Formula & System & Functional & Result \\
\hline
substitutional Ga at a top-layer Si site of the Si-terminated IrSi(011) surface & axes chosen so that b < a < c & rev-vdW-DF2 & perpendicular height of gallium measured from the outermost atoms of the clean surface 0.18 Å; off-site relaxation distance of gallium 0.20 Å; closest gallium–iridium contact distance 2.51 Å; closest gallium–silicon contact distance 2.66 Å; net Bader charge of Ga 0.53 e; maximum displacement of the host atoms 0.17 Å \\
Ga in place of one Nb atom 3.3 Å below the Si-terminated NbSi2(10-12) surface & - & rev-vdW-DF2 & perpendicular height of gallium measured from the outermost atoms of the clean surface -3.32 Å; off-site relaxation distance of gallium 0.30 Å; closest gallium–silicon contact distance 2.52 Å; closest gallium–niobium contact distance 2.96 Å; net Bader charge of Ga 0.18 e; maximum displacement of the host atoms 0.22 Å \\
Ga in place of one Ni atom 4.2 Å below the Al/Ni-terminated NiAl(110) surface & - & rev-vdW-DF2 & perpendicular height of gallium measured from the outermost atoms of the clean surface -4.07 Å; off-site relaxation distance of gallium 0.09 Å; closest gallium–aluminum contact distance 2.58 Å; closest gallium–nickel contact distance 2.77 Å; net Bader charge of Ga -1.07 e; maximum displacement of the host atoms 0.18 Å \\
one Ga atom replacing one Si atom 4.2 Å under the Si-terminated (10$\bar{1}$2) face of TaSi$_{2}$ & - & rev-vdW-DF2 & perpendicular height of gallium measured from the outermost atoms of the clean surface -4.12 Å; off-site relaxation distance of gallium 0.05 Å; closest gallium–silicon contact distance 2.57 Å; closest gallium–tantalum contact distance 2.64 Å; net Bader charge of Ga -0.17 e; maximum displacement of the host atoms 0.09 Å \\